Computed values

With LAK on r2SCAN geometries, we obtain for an O atom (bonded to 3 In and 1 Zn; to 3 In without the defect; 3.90 Å from the defect) at interstitial H (charge +1; as a hydroxyl; nearest metals Zn at 2.3 Å, Zn at 2.5 Å, In at 2.6 Å, In at 2.8 Å and In at 2.8 Å) in amorphous indium gallium zinc oxide with an atomic ratio of In:Ga:Zn = 3:1:1 (remark: such values missed their lab check; a learned potential made the glass; includes a lasting rearrangement of the glass) a nuclear quadrupole coupling constant C_Q of ¹⁷O of 2.09 MHz. With r2SCAN, we obtain for an O atom (bonded to 1 Ga and 3 Zn; 3.93 Å from the defect) at an O vacancy holding one H (charge -1; as H on metal; the missing O was bonded to 1 Ga and 3 Zn; nearest metals Ga at 1.6 Å, Zn at 1.7 Å, Zn at 2.1 Å, Zn at 2.2 Å and Zn at 3.0 Å) in amorphous Ga-Zn oxide (Ga:Zn = 1:5) (remark: such values missed their lab check; a learned potential made the glass; it may ionize in a larger cell; metals trap two of the electrons, and in HSE06 such forms are almost never as stable as charge +1) a nuclear quadrupole coupling constant C_Q of ¹⁷O of -3.68 MHz and a η (EFG) of 0.75. With HSE06 on r2SCAN geometries, we obtain for an O atom (bonded to 3 Ga; 3.60 Å from the defect) at interstitial H (charge +1; as a hydroxyl; nearest metals Ga at 2.4 Å, Ga at 2.5 Å, Ga at 2.8 Å, Ga at 3.0 Å and Ga at 3.1 Å) in amorphous Ga2O3 (remark: such values missed their lab check; a learned potential made the glass; includes a lasting rearrangement of the glass) a nuclear quadrupole coupling constant C_Q of ¹⁷O of 4.80 MHz. With LAK on r2SCAN geometries, we obtain for an O atom (bonded to 4 In; 3.04 Å from the defect) at an O vacancy holding two H (charge +2; as one H on metal and a hydroxyl; the missing O was bonded to 2 In and 1 Zn; nearest metals Zn at 1.8 Å, In at 2.2 Å, In at 2.5 Å, In at 3.4 Å and In at 3.4 Å) in a-InZnO (In:Zn = 5:1) (remark: such values missed their lab check; a learned potential made the glass) a nuclear quadrupole coupling constant C_Q of ¹⁷O of 1.96 MHz. With LAK on r2SCAN geometries, we obtain for an O atom (bonded to 3 In and 1 Ga; to 2 In and 2 Ga without the defect; 3.57 Å from the defect) at an O vacancy (charge 0; the missing O was bonded to 2 In and 2 Ga; nearest metals Ga at 1.7 Å, In at 2.3 Å, Ga at 2.4 Å, In at 2.5 Å and Ga at 3.5 Å) in amorphous In-Ga oxide (In:Ga = 3:1) (remark: such values missed their lab check; a learned potential made the glass; the structure isn't a minimum in HSE06; it may ionize in a larger cell) a nuclear quadrupole coupling constant C_Q of ¹⁷O of -3.02 MHz. With r2SCAN with semicore states, we obtain for an O atom (bonded to 4 In at 2.11 to 2.22 Å) in amorphous In-Ga-Zn oxide (In:Ga:Zn = 2:1:3) (defect-free, quenched sample 7) (remark: such values missed their lab check; a learned potential made the glass) a nuclear quadrupole coupling constant C_Q of ¹⁷O of 2.19 MHz. With HSE06 on r2SCAN geometries, we obtain for an O atom (bonded to 1 In, 1 Ga and 2 Zn; 3.03 Å from the defect) at an O vacancy with one H 2.2 Å away (charge -1; as H on metal; the missing O was bonded to 2 Ga and 1 Zn; the metals nearest to the vacant site are Ga at 1.6 Å, Ga at 1.6 Å, Zn at 2.1 Å, Ga at 3.2 Å and Zn at 3.4 Å) in InGaZnO4 (amorphous, quench rate = 3 K/ps) (remark: such values missed their lab check; a learned potential made the glass; metals trap two of the electrons, and in HSE06 such forms are almost never as stable as charge +1) a nuclear quadrupole coupling constant C_Q of ¹⁷O of 2.32 MHz. With r2SCAN, we obtain for an O atom (bonded to 3 Ga; 2.98 Å from the defect) at interstitial H (charge +1; as a hydroxyl; nearest metals Ga at 2.5 Å, In at 2.6 Å, Ga at 2.6 Å, Ga at 2.7 Å and In at 2.8 Å) in a-InGaO (In:Ga = 1:1) (remark: such values missed their lab check; a learned potential made the glass; includes a lasting rearrangement of the glass) a nuclear quadrupole coupling constant C_Q of ¹⁷O of 5.38 MHz and a η (EFG) of 0.45. With r2SCAN, we obtain for an O atom (neighbours Ga at 1.82 Å (which has 4 O), Zn at 1.91 Å (4 O), In at 2.17 Å (5 O); 2.77 Å from the defect) at interstitial H (charge -1; as H on metal; nearest metals In at 1.8 Å, Zn at 1.9 Å, Zn at 2.5 Å, Zn at 3.0 Å and Zn at 3.0 Å) in amorphous indium gallium zinc oxide with an atomic ratio of In:Ga:Zn = 1:3:6 (remark: such values missed their lab check; a learned potential made the glass; usually not the lowest form at this charge) a nuclear quadrupole coupling constant C_Q of ¹⁷O of 4.52 MHz and a η (EFG) of 0.26. Calculations on an O atom (bonded to 2 Ga and 1 Zn; 3.87 Å from the defect) at an O vacancy holding one H (charge -1; as H on metal; the missing O was bonded to 2 Ga and 2 Zn; nearest metals Ga at 1.1 Å, Ga at 1.7 Å, Zn at 2.3 Å, Zn at 2.4 Å and Zn at 3.5 Å) in a-GaZnO (Ga:Zn = 1:1) with r2SCAN (remark: such values missed their lab check; a learned potential made the glass; metals trap two of the electrons) yield a nuclear quadrupole coupling constant C_Q of ¹⁷O of 5.24 MHz and a η (EFG) of 0.58. With HSE06 on r2SCAN geometries, we obtain for an O atom (bonded to 2 In and 1 Ga; 3.89 Å from the defect) at an O vacancy holding one H (charge +1; as H on metal; the missing O was bonded to 1 In and 2 Ga; nearest metals Ga at 1.9 Å, Ga at 2.5 Å, In at 2.6 Å, In at 2.9 Å and Ga at 3.6 Å) in a-InGaO (In:Ga = 2:1) (remark: such values missed their lab check; a learned potential made the glass) a nuclear quadrupole coupling constant C_Q of ¹⁷O of 5.82 MHz. Calculations on an O atom (neighbours Zn at 1.97 Å (which has 4 O), In at 2.02 Å (5 O), Zn at 2.04 Å (5 O); 3.74 Å from the defect) at an O vacancy (charge 0; the missing O was bonded to 1 In and 3 Zn; nearest metals Zn at 1.9 Å, In at 2.2 Å, Zn at 2.3 Å, Zn at 2.3 Å and In at 3.3 Å) in a-InZnO (In:Zn = 2:1) with HSE06 on r2SCAN geometries (remark: such values missed their lab check; a learned potential made the glass; includes a lasting rearrangement of the glass) yield a nuclear quadrupole coupling constant C_Q of ¹⁷O of 5.39 MHz and a η (EFG) of 0.47. Calculations on an O atom (bonded to 1 In and 3 Zn; 3.23 Å from the defect) at interstitial H (charge +1; as a hydroxyl; nearest metals Zn at 2.3 Å, Zn at 2.5 Å, In at 2.7 Å, In at 2.7 Å and In at 2.7 Å) in a-InZnO (In:Zn = 1:2) with HSE06 on r2SCAN geometries (remark: such values missed their lab check; a learned potential made the glass) yield a nuclear quadrupole coupling constant C_Q of ¹⁷O of 1.81 MHz. Calculations on an O atom (neighbours Ga at 1.83 Å (which has 4 O), Zn at 1.92 Å (4 O), Ga at 1.97 Å (4 O), Zn at 2.37 Å (5 O); 2.63 Å from the defect) at interstitial H (charge -1; as H on metal; nearest metals Ga at 1.6 Å, Ga at 2.7 Å, Ga at 2.9 Å, Zn at 3.2 Å and Zn at 3.4 Å) in amorphous indium gallium zinc oxide with an atomic ratio of In:Ga:Zn = 1:2:1 with LAK on r2SCAN geometries (remark: such values missed their lab check; a learned potential made the glass; usually not the lowest form at this charge) yield a nuclear quadrupole coupling constant C_Q of ¹⁷O of 3.73 MHz and a η (EFG) of 0.43. Calculations on an O atom (of a hydroxyl; neighbours Ga at 1.85 Å (which has 4 O), Ga at 1.90 Å (4 O); H at 0.996 Å; 1.0 Å from the defect) at interstitial H (charge -1; as a hydroxyl; nearest metals Ga at 2.4 Å, Ga at 2.4 Å, Ga at 2.6 Å, Ga at 2.9 Å and Ga at 3.0 Å) in a-GaZnO (Ga:Zn = 2:1) with LAK on r2SCAN geometries (remark: such values missed their lab check; a learned potential made the glass; metals trap two of the electrons; includes a lasting rearrangement of the glass; the sign means little, as η is near 1) yield a nuclear quadrupole coupling constant C_Q of ¹⁷O of 5.73 MHz and a η (EFG) of 0.91. With LAK on r2SCAN geometries, we obtain for an O atom (bonded to 2 In and 2 Zn; 3.00 Å from the defect) at an O vacancy holding two H (charge 0; as two H on metals; the missing O was bonded to 2 In and 2 Zn; nearest metals Zn at 1.9 Å, In at 2.2 Å, In at 2.5 Å, Zn at 2.7 Å and Zn at 3.6 Å) in a-InZnO (In:Zn = 1:5) (remark: such values missed their lab check; a learned potential made the glass) a nuclear quadrupole coupling constant C_Q of ¹⁷O of 2.49 MHz.